DFT results

According to ωB97M-V//ωB97X-D3(BJ), the gas-phase dissociative ionization e⁻ + Ge(CH2tBu)Cl3 → GeCl3 + CH2tBu⁺ (rearranged) + 2 e⁻ (remark: not checked against measurements) has a reaction threshold energy from thermochemistry at 0 K of 9.65 eV. At the r2SCAN-D4//ωB97X-D3(BJ) level, the gas-phase ion-pair formation e⁻ + InH2(NEt2) → InH(NEt2)⁺ + H⁻ + e⁻ (remark: not checked against measurements) shows a reaction threshold energy from thermochemistry at 0 K of 8.25 eV. According to PBE0-D3(BJ)//ωB97X-D3(BJ), the electron-induced loss of a singly charged hydrogen cation from gas-phase RhH3 leaving neutral RhH2 and 2 free electrons (remark: not checked against measurements) has a reaction threshold energy from thermochemistry at 0 K of 16.37 eV. According to B2GP-PLYP-D3(BJ)//ωB97X-D3(BJ), the gas-phase ion-pair formation e⁻ + MoCl(PMe3) → Mo(PMe3)⁺ + Cl⁻ + e⁻ (remark: not checked against measurements) has a reaction threshold energy from thermochemistry at 0 K of 6.39 eV. At the r2SCAN-D4//ωB97X-D3(BJ) level, the gas-phase dissociative ionization e⁻ + Hf(CH2tBu)Cl3 → HfCl3 + CH2tBu⁺ (rearranged) + 2 e⁻ (remark: not checked against measurements) shows a reaction threshold energy from thermochemistry at 0 K of 9.53 eV. According to B2GP-PLYP-D3(BJ)//ωB97X-D3(BJ), the gas-phase DEA reaction InCl2I + e⁻ → InCl2⁻ + I (remark: not checked against measurements) has a reaction threshold energy from thermochemistry at 0 K of -0.70 eV. At the B2GP-PLYP-D3(BJ)//ωB97X-D3(BJ) level, the loss of I⁻ from LaCl2I on gas-phase electron attachment to leave neutral LaCl2 (remark: not checked against measurements) shows a reaction threshold energy from thermochemistry at 0 K of 1.00 eV. According to CCSD(T)//ωB97X-D3(BJ), the reaction Al(NCO)3(g) + e⁻ → Al(NCO)2⁺(g) + NCO⁻(g) + e⁻ (remark: not checked against measurements) has a reaction threshold energy from thermochemistry at 0 K of 9.37 eV. According to PBE0-D3(BJ)//ωB97X-D3(BJ), the gas-phase ion-pair formation e⁻ + ZnClI → ZnI⁺ + Cl⁻ + e⁻ (remark: not checked against measurements) has a reaction threshold energy from thermochemistry at 0 K of 9.07 eV. At the PBE0-D3(BJ)//ωB97X-D3(BJ) level, the gas-phase ion-pair dissociation e⁻ + GeCl2I → GeCl2⁺ + I⁻ + e⁻ (remark: not checked against measurements) shows a reaction threshold energy from thermochemistry at 0 K of 8.00 eV. According to CCSD(T)//ωB97X-D3(BJ), the gas-phase dissociative ionization e⁻ + SH(NEtMe) → S(NEtMe)⁺ + H + 2 e⁻ (remark: not checked against measurements) has a reaction threshold energy from thermochemistry at 0 K of 10.43 eV. At the ωB97M-V//ωB97X-D3(BJ) level, the gas-phase ion-pair formation e⁻ + NiCl2(NCMe) → NiCl(NCMe)⁺ + Cl⁻ + e⁻ (NCMe: acetonitrile) (remark: not checked against measurements) shows a reaction threshold energy from thermochemistry at 0 K of 7.09 eV. At the ωB97M-V//ωB97X-D3(BJ) level, the gas-phase dissociative electron attachment e⁻ + 1-C6H12 → nPr + allyl⁻ (parent molecule: 1-hexene, allyl: allyl radical) (remark: not checked against measurements) shows a reaction threshold energy from thermochemistry at 0 K of 2.64 eV. At the r2SCAN-D4//ωB97X-D3(BJ) level, the gas-phase dissociative ionization e⁻ + NEt3 → CH3CH2N(CH2)CH2CH3 + CH3⁺ + 2 e⁻ (parent molecule: triethylamine) shows a reaction threshold energy from thermochemistry at 0 K of 13.16 eV. At the ωB97M-V//ωB97X-D3(BJ) level, the gas-phase ion-pair formation e⁻ + Co(SiH3)(CO)3 → Co(CO)3⁺ + SiH3⁻ + e⁻ (remark: not checked against measurements; far from the other functionals; the double hybrid and the other functionals disagree) shows a reaction threshold energy from thermochemistry at 0 K of 7.40 eV. At the ωB97M-V//ωB97X-D3(BJ) level, the gas-phase dissociative ionization e⁻ + Hf(NMe2)3(NEtMe) → Hf(NMe2)2(NEtMe) + NMe2⁺ + 2 e⁻ (remark: not checked against measurements; a ground state's spin is unsure; the ion is taken intact, though it has a lower isomer) shows a reaction threshold energy from thermochemistry at 0 K of 13.01 eV. According to B2GP-PLYP-D3(BJ)//ωB97X-D3(BJ), the gas-phase dissociative ionization e⁻ + SiH2(thf) → SiH2 + THF⁺ + 2 e⁻ (thf: tetrahydrofuran) (remark: not checked against measurements) has a reaction threshold energy from thermochemistry at 0 K of 10.29 eV. According to r2SCAN-D4//ωB97X-D3(BJ), the gas-phase ion-pair dissociation e⁻ + SnCl4 → SnCl3⁺ + Cl⁻ + e⁻ (remark: not checked against measurements) has a reaction threshold energy from thermochemistry at 0 K of 8.67 eV. At the B2GP-PLYP-D3(BJ)//ωB97X-D3(BJ) level, the gas-phase ion-pair dissociation e⁻ + HfF2(NH2) → HfF(NH2)⁺ + F⁻ + e⁻ (remark: not checked against measurements) shows a reaction threshold energy from thermochemistry at 0 K of 10.27 eV. According to ωB97M-V//ωB97X-D3(BJ), dissociative electron ionisation of isolated InH3(AsH3) (products: InH3, AsH3⁺, 2 e⁻) (remark: not checked against measurements) has a reaction threshold energy from thermochemistry at 0 K of 10.00 eV. According to r2SCAN-D4//ωB97X-D3(BJ), the gas-phase DEA reaction IrHCl3 + e⁻ → IrHCl2⁻ + Cl (remark: not checked against measurements) has a reaction threshold energy from thermochemistry at 0 K of -0.14 eV. At the PBE0-D3(BJ)//ωB97X-D3(BJ) level, the gas-phase dissociative electron attachment e⁻ + MnMe(CO)4 → MnMe(CO)3⁻ + CO (remark: not checked against measurements; the double hybrid and the other functionals disagree) shows a reaction threshold energy from thermochemistry at 0 K of -0.33 eV. At the ωB97M-V//ωB97X-D3(BJ) level, the gas-phase dissociative ionization e⁻ + FeCp(CO)2 → Fe(CO)2 + Cp⁺ + 2 e⁻ (remark: not checked against measurements) shows a reaction threshold energy from thermochemistry at 0 K of 12.15 eV. At the B2GP-PLYP-D3(BJ)//ωB97X-D3(BJ) level, the gas-phase dissociative ionization e⁻ + WCl5(OMe2) → WCl5⁺ + Me2O + 2 e⁻ (remark: not checked against measurements) shows a reaction threshold energy from thermochemistry at 0 K of 9.31 eV.